First-principles data

We ran DFT (r2SCAN) on MoZn6 (space group Fm-3m) and found that its E_f is -0.04 eV atom⁻¹.

We ran r2SCAN+rVV10 on Bi2MnS4 (space group Fd-3m) and found that its elastic modulus c11 is 85.7 GPa, its elastic modulus c12 is 53.1 GPa and its elastic modulus c44 is 22.9 GPa.

When BaRhAg2In4 (space group R-3m) is calculated with DFT (r2SCAN), the ρλ along the worst axis is 120 ×10⁻¹⁶ Ω m².

We ran r2SCAN shifted to the HSE06 gap with spin–orbit coupling on SrBi4S7 (space group Cm) and found that its n at 589 nm along the indicatrix axis 43° from the crystallographic c axis is 3.89, its principal refractive index at 589 nm (30° from a) is 3.97 and its refractive index n along [010] at λ = 589 nm is 4.40.